{"compound": "Co7 Pt1 Zn1", "space_group": "No. 44", "method": "PBEsol", "formation energy per atom [eV atom⁻¹]": 0.0}
{"compound": "Pd3 Se1", "space_group": "No. 63", "method": "BLYP", "remark": "doubtful: it includes the strain energy of another functional's geometry", "formation energy per atom [eV atom⁻¹]": 0.0}